compound	symmetry	system	theory	remark	result
Ga2O3 with an amorphous structure	-	nearest metal to an H on metal at an O vacancy holding two H (charge +2)	HSE06 ΔSCF on r2SCAN geometries	not checked against measurements; a learned potential made the glass	1-sigma scatter of the Ga 2p core-electron binding energy shift (ΔCEBE) across 8 sites where the atom concerned is gallium 0.36 eV
rocksalt MgO	-	Pd_Mg, charge -1, spin 1/2, about D4h symmetry, nucleus: Pd with 6 O at 2.24 to 2.38 Å, part of the defect and with the most spin	HSE06	transition-metal guests' couplings missed their lab check; the orbital term is left out, and may be large	¹⁰⁵Pd isotropic hyperfine parameter a 121 MHz; ¹⁰⁵Pd axial hyperfine constant b (with A∥ = a + 2b) 45.5 MHz
Janus WSSe homobilayer with atomic sequence Se-W-S-S-W-Se and stacking sequence AbA BcB from bottom to top	-	at -4% biaxial strain, sites lettered from the bottom, anions in capitals	rev-vdW-DF2	not checked against measurements	valence-band maximum (VBM) vs. vacuum above the slab -5.069 eV; CBM vs. vacuum (top surface) -3.777 eV
parallel bilayer of CdI2-type PbBr2 sliding from AbC AbC to AbC BcA stacking	-	sites lettered from the bottom, anions in capitals	r2SCAN+rVV10	not checked against measurements	interlayer binding energy (in AbC BcA stacking) 10.31 meV/Å²; sliding barrier starting from the AbC BcA stacking configuration 22.06 meV per unit cell; sliding barrier per area (out of AbC BcA stacking) 1.331 meV/Å²; sliding barrier starting from the AbC AbC stacking configuration 18.00 meV per unit cell; peak interlayer shear stress (out of AbC BcA stacking) 264 MPa
4H-SiC	P63mc	nearest-neighbor C_i–Mg_Si pair, 4H polytype, charge +1, spin 1/2, on the quasi-cubic site of Si, about Cs symmetry, nucleus: C with 4 Si at 1.88 to 1.89 Å, 4.14 Å from the atom with the most spin	r2SCAN on HSE06 geometries	in a test radical the isotropic part was over 25% off the all-electron value	carbon-13 contact hyperfine coupling 21.9 MHz; axial component b of the carbon-13 hyperfine tensor (A∥ = a + 2b) 3.43 MHz
restructured form of adsorbate-free C54-TiSi2(001) after adsorbing 3.8 S per nm²	-	removal of one surface atom as Ti(g), 1.57 nm² cell	RPBE//r2SCAN+rVV10	not checked against measurements; a rebuilt layer, which a real surface needn't reach; an upper bound	lowest removal energy found among the sites, with any ligands supplied by the surface 6.06 eV
clean (10-10)-oriented GaN surface	-	surface Ga atom (bonded to 3 N, and to Cl of the adsorbate; 0.1 Å below the adsorbate-free surface's top heavy atom; Ga-N 1.88 to 1.97 Å, Ga-adsorbate Cl 2.52 Å) beside intact adsorbed Si2Cl6, coverage 1.01 per nm²	r2SCAN on r2SCAN+rVV10 geometries	partly dissociated, with a bond stretched by over 18%; at best metastable, as a reacted form is lower	ground-state QTAIM charge of Ga 1.59 e; final-state Bader charge of Ga, including the core-hole charge 1.86 e
Ti2AlN	P63/mmc	Bi on Al's site	optB86b-vdW on r2SCAN geometries	not checked against measurements	solution energy of Bi relative to bulk Bi and bulk Al 0.87 eV
amorphous In-Ga-Zn oxide (In:Ga:Zn = 1:2:1)	-	O atom (bonded to 1 In, 1 Ga and 1 Zn at 1.84 to 2.07 Å), defect-free, quenched sample 6	r2SCAN with semicore states	such values missed their lab check; a learned potential made the glass	¹⁷O NMR quadrupolar coupling parameter C_Q 4.84 MHz
first-formed intermediate in the aqueous reaction of HF2⁻ with the SiO2 model cluster Si(OSiH3)(OH)2-OSiH3 that breaks the silicon–oxygen bond	-	6 further explicit waters, etchant at 1 mol/L, associative path; at this point: adduct	B3LYP-D4/C-PCM	-	Si-O bond distance (bond to the leaving group) 1.720 Å; Si–F bond distance (new bond) 1.820 Å; entering group–reaction centre–leaving group bond angle 178 °
HN(CH3)2 adsorbed on Al/Ru-terminated RuAl(110)	-	-	rev-vdW-DF2	this method missed its lab check on binding energies	adsorption free energy in the harmonic approximation at 200 °C and 10 Pa 0.02 eV; adsorption free energy in the harmonic approximation at 300 °C and 10 Pa 0.27 eV; adsorption free energy in the harmonic approximation at 400 °C and 10 Pa 0.52 eV
vanadium carbide VC	Fm-3m	boron trapped by the carbon vacancy, B next to 6 V	PBEsol on rescaled r2SCAN geometries	not checked against measurements; run without spin, though r2SCAN would give the crystal moments	interstitial B–vacancy binding energy without zero-point correction (positive = attractive) 0.84 eV; E_b(B–vacancy) for interstitial B (positive = bound, incl. r²SCAN ZPE) 0.85 eV
SiH2Cl on δ-Ni2Si(100) in the b < a < c setting, Ni-terminated, precovered with CH2CHCH2 (2.9 nm⁻²)	-	1.05 nm² cell	RPBE//rev-vdW-DF2	the same calculation in rev-vdW-DF2 missed its lab check on clean surfaces; the layer rearranges into a higher form than its reference, and a lower one may exist	E_form (ref. SiH4(g), HCl(g), H2(g)) -1.00 eV; change in adsorption energy relative to the clean surface (positive = weaker binding) 0.93 eV
clean AlN(000-1)-(2×2) with Al adatoms	-	reaction NH2N(CH3)2(g) → NH2* + N(CH3)2* (dissociative adsorption; NH2 goes to the N rest atom and N(CH3)2 to the Al adatom) at an adatom and the nearest rest atom (bare Al and bare N), 1.00 nm² cell	r2SCAN+rVV10	a state may be no true minimum	product-state bond length of the newly formed N–N bond 1.48 Å; new N-Al bond length in the product 1.78 Å
a-Ga-Zn-O (cation ratio Ga:Zn = 1:2)	-	Zn atom (bonded to 4 O; 3.46 Å from the defect) at an O vacancy (charge +2; the missing O was bonded to 2 Ga and 2 Zn; nearest metals Zn at 2.1 Å, Ga at 2.5 Å, Ga at 2.6 Å, Ga at 2.6 Å and Zn at 2.7 Å)	LAK on r2SCAN geometries	such values missed their lab check; a learned potential made the glass	C_Q (e²qQ/h) of ⁶⁷Zn 33.0 MHz
Ga vacancy near the SiO2/Al0.25Ga0.75N interface, polar faces	-	5.8 Å into the Al0.25Ga0.75N from interface 1, the metal face, (0001), of Al0.25Ga0.75N against SiO2, at a site bonded to 4 N	HSE06	one site in one model; a broken-symmetry spin state; this method missed its lab check	Hubbard U of the defect level, U_eff, with q = 0 as the middle charge state 0.62 eV